DFT results

Q: What does rev-vdW-DF2 give for Al(EtCp) adsorbed on Al/Ir-terminated IrAl(110)?
A: The shortest Al–Ir bond length between adsorbate and surface is 2.49 Å, the shortest aluminum-aluminum bond from adsorbate to surface is 2.91 Å, the longest C-C bond length in the adsorbate is 1.53 Å and the longest Al-C bond length in the adsorbate is 2.29 Å.